crystal & space group & case & theory & remark & result & expt. \\
\hline
MoReSe3Te & #156 & P = 6 GPa & DFT (PBEsol) & - & density of states N(E) averaged over approximately E_F ± 0.2 eV 0.542 states/eV per atom; spin polarisation of the electronic states near the Fermi level 9.78 %; maximum site-projected spin moment 0.298 μB & - \\
Ag4GeSiSb4 & #38 & - & DFT (r2SCAN) & - & density of states N(E) averaged over approximately E_F ± 0.2 eV 0.313 states/eV per atom & - \\
SnGe & #194 & - & DFT (LDA) & - & density of states N(E) averaged over approximately E_F ± 0.2 eV 0.536 states/eV per atom & - \\
moncheite (platinum ditelluride) & - & - & r2SCAN+rVV10 & - & density of states N(E) averaged over approximately E_F ± 0.2 eV 0.379 states/eV per atom; average v_F 5.496 10⁵ m/s & - \\
Ti2SSe3 & #156 & - & TPSS & - & density of states N(E) averaged over approximately E_F ± 0.2 eV 0.278 states/eV per atom & - \\
Cs2AuYI6 & #123 & - & DFT (PBE) & doubtful & density of states N(E) averaged over approximately E_F ± 0.2 eV 0.070 states/eV per atom & - \\
Ni4SiGe3 & #6 & under biaxial strain of -1.6% in the (100) plane & DFT (PBEsol) & - & density of states N(E) averaged over approximately E_F ± 0.2 eV 0.282 states/eV per atom; E_strain 3.389 meV per atom; average in-plane normal stress (+ tensile, − compressive) -2.546 GPa & - \\
La2FeScO6 & #148 & - & LDA (VWN) & - & density of states N(E) averaged over approximately E_F ± 0.2 eV 0.534 states/eV per atom; spin polarisation of the electronic states near the Fermi level -5.83 %; maximum site-projected spin moment 3.456 μB & - \\
RuSi2 & #225 & - & DFT (PBEsol) & - & density of states N(E) averaged over approximately E_F ± 0.2 eV 0.739 states/eV per atom; average v_F 5.618 10⁵ m/s & - \\
TaMo7 & #12 & P = 8 GPa & DFT (LDA) & - & density of states N(E) averaged over approximately E_F ± 0.2 eV 0.548 states/eV per atom & - \\
BaPd5 & #191 & constrained to the CaPd5 lattice & DFT (PBEsol) & - & density of states N(E) averaged over approximately E_F ± 0.2 eV 0.932 states/eV per atom; VRH shear modulus G 63.39 GPa; VRH Young's modulus 169.1 GPa; elastic constant C11 245.8 GPa; elastic constant C12 129.8 GPa; elastic constant C13 124.6 GPa & - \\
CdZnO2 & P4/mmm & - & rVV10 & - & density of states N(E) averaged over approximately E_F ± 0.2 eV 0.087 states/eV per atom & - \\
beta′-CdAg & - & constrained to the MgAg lattice & DFT (PBE) & - & density of states N(E) averaged over approximately E_F ± 0.2 eV 0.253 states/eV per atom; average v_F 14.66 10⁵ m/s; VRH shear modulus G 21.55 GPa; VRH Young's modulus 60.05 GPa; elastic constant C11 98.63 GPa; elastic constant C12 91.54 GPa & - \\
IrPd2Au3 & #12 & (100) biaxial strain, ε_∥ = -2.4%, ε_⊥ = 0 & DFT (PBEsol) & - & density of states N(E) averaged over approximately E_F ± 0.2 eV 0.867 states/eV per atom; E_strain 29.57 meV per atom; average in-plane normal stress (+ tensile, − compressive) -13.23 GPa & - \\
MoZrN2 & #123 & - & DFT (PBE) & - & density of states N(E) averaged over approximately E_F ± 0.2 eV 0.666 states/eV per atom; average v_F 4.980 10⁵ m/s & - \\
LaTiFe4Si4 & C2/m & - & r2SCAN+rVV10 & - & density of states N(E) averaged over approximately E_F ± 0.2 eV 0.725 states/eV per atom; spin polarisation of the electronic states near the Fermi level -36.72 %; maximum site-projected spin moment 1.001 μB & - \\
α-tungsten diphosphide & - & ε_[001] = +3%, uniaxial & DFT (PBEsol) & - & density of states N(E) averaged over approximately E_F ± 0.2 eV 0.231 states/eV per atom; E_strain 12.18 meV per atom; uniaxial stress (+ tensile, − compressive) 9.168 GPa & - \\
WC-type MoN & P-6m2 & - & DFT (PBEsol) & - & density of states N(E) averaged over approximately E_F ± 0.2 eV 0.532 states/eV per atom; average v_F 6.382 10⁵ m/s & - \\
CrSSe & #10 & - & rev-vdW-DF2 & doubtful & density of states N(E) averaged over approximately E_F ± 0.2 eV 0.596 states/eV per atom & - \\
SrHg & #221 & - & DFT (LDA) & - & density of states N(E) averaged over approximately E_F ± 0.2 eV 0.574 states/eV per atom; average v_F 6.649 10⁵ m/s & - \\
NiFe & #123 & - & DFT (r2SCAN) & - & density of states N(E) averaged over approximately E_F ± 0.2 eV 0.958 states/eV per atom; spin polarisation of the electronic states near the Fermi level -72.03 %; maximum site-projected spin moment 2.854 μB & Fe0.5Ni0.5 (alloy, Fm-3m): ordered moment 2.54 μB (single crystal, for Fe, 300 K, disordered, neutron scattering) \\
Ni2SSe & #187 & - & DFT (PBE) & - & density of states N(E) averaged over approximately E_F ± 0.2 eV 0.626 states/eV per atom; average v_F 3.794 10⁵ m/s & - \\
Nb2SeTe3 & #156 & - & r2SCAN+D3(BJ) & - & density of states N(E) averaged over approximately E_F ± 0.2 eV 0.976 states/eV per atom & - \\
WTiO4 & #65 & sheared by +1.5% between the [010] and [100] axes & DFT (PBE) & - & density of states N(E) averaged over approximately E_F ± 0.2 eV 0.639 states/eV per atom; E_strain 0.301 meV per atom; shearing stress 0.598 GPa & - \\